Calculated properties

Ga4O2(BO4)(BO3) (Pmn21) by DD-r2SCANH with spin-orbit coupling -> calculated VBM–CBM gap 6.69 eV [lab value: Ga4O2(BO4)(BO3) (C2/m): band gap = 4.46 eV (powder, hydrothermal synthesis)]
La2SnTe (C2/c) by HSE06 -> calculated VBM–CBM gap 0.00 eV